crystal, symmetry, method, lowest ω_opt(Γ) (< 0 if imaginary) [cm^-1]
Ge5Si3C6, Cm, PET-OMat-S (machine-learned potential), 95.87
Ti-Ta-Co-Pt compound TiTaCo5Pt, Pmm2, PET-OMat-S (machine-learned potential), 113.1